Computed values

We ran HSE06 hybrid DFT on Hg2PdK2Cl8 [No. 12] (-1.5% (100) biaxial strain) and found that its first-shell K bond distance (max.) is 3.979 angstrom and its ε_zz (z normal to the (100) plane) is 0.447 %.
When Li2HfBr6 [P-31m] is calculated with rev-vdW-DF2, the harmonic mean of the directional hole effective masses is 0.930 mₑ, the arithmetic mean of the Voigt and Reuss shear moduli is 9.70 GPa, the VRH Young's modulus is 24.20 GPa, the elastic tensor component C11 is 42.83 GPa and the elastic tensor component C12 is 11.53 GPa.
When W2AlTlO8 [No. 164] is calculated with EV93, the median photon energy of the optical transitions is 7.985 eV.
We ran TM on CoTiGe [No. 189] and found that its density of states within about 0.2 eV of the Fermi energy is 0.704 states/eV per atom, its spin polarization P close to the Fermi level is 16.86 % and its maximum spin magnetic moment on a single atom is 0.289 Bohr magnetons.
When ordered Ba0.5Sr0.5Zr0.5Ti0.5O3 [No. 99] is calculated with r2SCAN meta-GGA, the average volume per atom is 13.5 Å3/atom.
When C8H32B6CrO2 [No. 14] (under 3 GPa) is calculated with TASK (remark: not the ground state; doubtful: the run may have ended in a false, metastable or unconverged electronic or spin state), the magnetic moment per atom is 0.04 Bohr magnetons per atom.
When Au2Cu2AgCo3 [No. 160] is calculated with HSE06 hybrid DFT, the calculated E_gap is 0.00 eV.
We ran DFT (PBEsol) on CsSrSb [P63/mmc] (remark: without LO-TO splitting) and found that its highest phonon wavenumber at q = 0 (without LO–TO splitting) is 108 cm⁻¹.
When hexagonal perovskite VCsCl3 is calculated with DFT-LDA, the magnetic moment per atom is 0.52 Bohr magnetons per atom.
When C3H5N3O4 [Cc] is calculated with HSE06+D3(BJ), the calculated smallest direct gap is 5.234 eV.
Experiment gives Nb2O5 (α) an electron mass of 4 m_e (oxygen-deficient, n-type, Seebeck effect). We ran HISS on N-Nb2O5 [C2/m] and found that its effective mass of electrons is 0.67 mₑ.
We ran r2SCANh on double perovskite UMgBa2O6 (+2% (111) biaxial strain) and found that its calculated E_gap is 3.28 eV.
When NiCoO3 [No. 148] is calculated with r2SCAN meta-GGA, the density of states within about 0.2 eV of the Fermi energy is 0.379 states/eV per atom, the spin polarization P close to the Fermi level is 99.99 % and the maximum spin magnetic moment on a single atom is 1.159 Bohr magnetons.
When cubic PbHfO3 [Pm-3m] is calculated with r2SCAN meta-GGA, the ΔE_f is -2.83 eV per atom.
We ran r2SCAN+D3(BJ) on PtTaSe3Te [No. 8] (-2% (100) biaxial strain) and found that its average volume per atom is 23.1 Å3/atom.
When ordered In0.75Ga0.25P0.25As0.75 [No. 8] (ε_biax = +2% in the (001) plane, all other strains zero) is calculated with BEEF-vdW, the E(ε) − E(0) is 7.581 meV per atom and the mean in-plane normal stress in the tension-positive convention is 2.139 GPa.